Calculated properties

[HSE06@PBE] tetragonal GeO2, ε_biax = +2% in the (001) plane, all other strains zero: theoretical band-gap energy = 2.90 eV [experiment: unstrained GeO2 (rutile, P42/mnm): optical gap 5.35 eV (direct-allowed transition)]
[PBE] GeSi7 in P-4m2 (remark: doubtful): effective mass of electrons = 0.29 m0
[PBEsol] O4SiSn in P21, No. 4, +1.8% shear, axes [100] and [010]: average distance from each atom to its closest neighbor = 1.745 Å, d_min(Sn–first shell) = 1.938 Å, maximum first-shell bond length around tin = 2.182 Å
[HSE06@PBE] GaO6Sr2Ta in I4/m, No. 87, -1% (001) biaxial strain: theoretical direct gap Eg,dir = 5.962 eV
[WC] NbO8Ta3 in C2/m, No. 12 (remark: doubtful: the average over energy may be far from the value at the Fermi level itself, and can even change the other way): density of states N(E) averaged over approximately EF ± 0.4 eV = 0.417 states/eV per atom
[LDA] ScCu2InO4 in P-3m1, -1% biaxial strain in the (0001) plane: strain energy = 1.983 meV/atom, avg. in-plane stress (+ = tension) = -2.263 GPa
[SevenNet-0+D3(BJ) (machine-learned potential)] InGaY2N4 in P-42m, +1.5% biaxial strain in the (100) plane: strain energy = 2.369 meV/atom, avg. in-plane stress (+ = tension) = 1.539 GPa
[PET-MAD-S 1.6 (machine-learned potential)] Si4TaTi3 in Pm, No. 6: ΔEf = -0.74 eV/atom
[PBE+U] Cu6MoS8Sn in Pm, No. 6 (remark: doubtful: the gap is so narrow that the bands may be inverted): direction-averaged hole mass mh (harmonic mean) = 0.766 m0
[revPBE] rock-salt TaC in Fm-3m: density of states N(E) averaged over approximately EF ± 0.2 eV = 0.322 states/eV per atom, ⟨vF⟩ = 9.472 10⁵ m/s
[PBE] AlC6Ta8Ti in P-6m2, No. 187, uniaxial strain ε = -1% along [11-20]: theoretical band-gap energy = 0.00 eV
[PBE] Cl6CsLiPb2 in P4/mmm, No. 123: ΔEf = -1.46 eV/atom